DFT results

| Formula | Space group | Case | Method | Remark | Result |
|---|---|---|---|---|---|
| tetragonal ordered Sr2.5Ca0.5Zn2 | P4/mmm | - | r2SCAN+D3(BJ)-ATM | - | V/N 32 Å^3/atom |
| orthorhombic Mo3CrC4 | Imm2 | (100) slab, slab thickness = 5.7 Å | DFT (r2SCAN) | - | average nearest-neighbour interatomic distance 2.024 Å; film thickness measured between the outermost atomic centers 4.204 Å; minimum interatomic distance 1.929 Å |
| perovskite LuGaO3 | - | - | hybrid DFT (HSE06) | - | V/N 11 Å^3/atom |
| cubic Rb2ReI6 | Fm-3m | (111) slab, slab thickness = 13.0 Å | hybrid DFT (HSE06) | not the ground state | ionization energy 6.1 eV |
| trigonal Co2AuCu3Sn6 | P312 | - | PET-OMat-S (machine-learned potential) | - | G_Hill 30.50 GPa; modulus of elasticity (Hill average) 82.01 GPa; second-order elastic constant C11 120.6 GPa; second-order elastic constant C12 79.95 GPa; second-order elastic constant C13 59.95 GPa; second-order elastic constant C33 150.7 GPa |
| monoclinic GeO2 | C2/m | (001) slab, slab thickness = 6.0 Å | hybrid DFT (HSE06) | - | average nearest-neighbour interatomic distance 1.827 Å; film thickness measured between the outermost atomic centers 6.304 Å; minimum interatomic distance 1.797 Å |
| MgHfCuZn | F-43m | (110) surface, 4.5 Å film | r2SCAN+SOC | doubtful: it includes the strain energy of another functional's geometry | surface energy γ 1.4 J/m^2 |
| orthorhombic MnFe2Ni3 | Amm2 | (110) slab, slab thickness = 4.9 Å | hybrid DFT (HSE06) | doubtful: it includes the strain energy of another functional's geometry | surface energy γ 1.8 J/m^2 |
| cubic NaMoF6 | Fm-3m | (001) slab, slab thickness = 4.2 Å | DFT (r2SCAN) | - | ionization energy 6.0 eV |
| tetragonal BiTeS2O | P4/nmm | (100) slab, slab thickness = 11.8 Å | DFT (r2SCAN) | - | average nearest-neighbour interatomic distance 2.371 Å; film thickness measured between the outermost atomic centers 10.10 Å; minimum interatomic distance 2.108 Å |
| rhombohedral Rh | R-3m | (0001) slab, slab thickness = 13.1 Å | DFT (r2SCAN) | - | average nearest-neighbour interatomic distance 2.652 Å; film thickness measured between the outermost atomic centers 10.82 Å; minimum interatomic distance 2.647 Å |
| tetragonal BaPt2Ga2 | P4/nmm | (100) slab, slab thickness = 4.4 Å | DFT (r2SCAN) | doubtful | near-Fermi-level density of states (DOS, window half-width ≈ 0.2 eV) 0.378 states/eV per atom |
| hexagonal Ti7Nb3Ga3Sb3 | P-62m | - | r2SCAN+SOC | doubtful: the average over energy may be far from the value at the Fermi level itself, and can even change the other way | near-Fermi-level density of states (DOS, window half-width ≈ 0.4 eV) 0.783 states/eV per atom |
| monoclinic Ag3Al | C2/m | (100) slab, slab thickness = 4.0 Å | DFT (r2SCAN) | doubtful: the cells may differ in a second way, such as a distortion that only some of them made, so their differences needn't come from the stated change | near-Fermi-level density of states (DOS, window half-width ≈ 0.2 eV) 0.261 states/eV per atom |
| tetragonal CsK2InBr4 | I4/mmm | - | DFT (LDA) | doubtful: it includes the strain energy of another functional's geometry | formation energy per atom -1.6 eV atom⁻¹ |
| trigonal Y3NiAl3Ge2 | P31m | gallium dopant on a germanium site (Ga_Ge), on 1 of 6 sublattice sites | DFT (r2SCAN) | - | substitution energy 0.3 eV |
| orthorhombic CsGdMnSe3 | Cmcm | iodine dopant on a selenium site (I_Se) (next to 2 Mn), on 1 of 18 sublattice sites | hybrid DFT (HSE06) | not the ground state | calculated largest gap near E_F 1.689 eV; total magnetic moment per cell 71 Bohr magnetons; largest single-site spin moment (m_max) 6.888 Bohr magnetons |
| HfRuSi | Pnma | (100) surface, 12.7 Å film | r2SCAN+D3(BJ)-ATM | - | surface energy γ 3.1 J/m^2 |
| WMo | R3 | neutral W-on-Mo antisite (14-fold site), 32-atom cell, Mo-rich | hybrid DFT (HSE06) | doubtful: it includes the strain energy of another functional's geometry | formation energy -0.2 eV |
| cubic Ti4Co7Ge6 | Im-3m | gallium dopant on a cobalt site (Ga_Co) (6-fold site), on 1 of 14 sublattice sites | DFT (r2SCAN) | - | near-Fermi-level density of states (DOS, window half-width ≈ 0.4 eV) 0.856 states/eV per atom |
| monoclinic Sn4PbHgSe6 | C2/m | - | DFT (PBEsol) | - | near-Fermi-level density of states (DOS, window half-width ≈ 0.4 eV) 0.274 states/eV per atom; ΔE_mix vs. C2/m Sn5HgSe6 and C2/m Pb5HgSe6 2.815 meV per atom |
| Ta2VCr | P4/mmm | - | AM05 | doubtful: it includes the strain energy of another functional's geometry | ΔE_mix vs. P4/mmm V3Cr and P4/mmm Ta3Cr 2.621 meV per atom |
| NiAl | P3m1 | (11-20) surface, 8.2 Å film | MACE-MPA-0 (machine-learned potential) | - | surface energy γ 1.5 J/m^2 |
| monoclinic YWN3 | C2/m | (010) slab, slab thickness = 3.6 Å | hybrid DFT (HSE06) | - | ionization energy 5.7 eV |
| hexagonal NiIn6Bi2 | P-62m | - | PET-OMat-S (machine-learned potential) | without LO-TO splitting | highest Γ-point phonon frequency 130 cm^-1 |
| RuPt8 | I4/mmm | (110) surface, 17.6 Å film | DFT (PBEsol) | - | near-Fermi-level density of states (DOS, window half-width ≈ 0.2 eV) 1.776 states/eV per atom |
| cubic ZrNH | F-43m | (110) slab, slab thickness = 8.8 Å | hybrid DFT (HSE06) | - | calculated minimum direct band gap 2.323 eV |
| tetragonal ZrGaSe | P4/nmm | phosphorus dopant on a selenium site (P_Se), on 1 of 8 sublattice sites | DFT (LDA) | doubtful: it includes the strain energy of another functional's geometry | substitution energy 0.6 eV |
| tetragonal CaMnSb2 | P4/nmm | (100) slab, slab thickness = 8.6 Å | hybrid DFT (HSE06) | not the ground state; doubtful: it includes the strain energy of another functional's geometry | surface energy γ 0.9 J/m^2 |
| monoclinic Sr2YO3 | C2/m | - | hybrid DFT (HSE06) | - | calculated band gap 0.0 eV |
| Ba3SrMg8 | P3m1 | La substituting for Ba (next to 3 Ba, 12 Mg and 1 Sr), 1 in 9 | vdW-DF | - | near-Fermi-level density of states (DOS, window half-width ≈ 0.4 eV) 0.833 states/eV per atom |
| orthorhombic BiInSe3 | Pnma | (100) slab, slab thickness = 4.9 Å | hybrid DFT (HSE06) | - | surface energy γ 0.2 J/m^2 |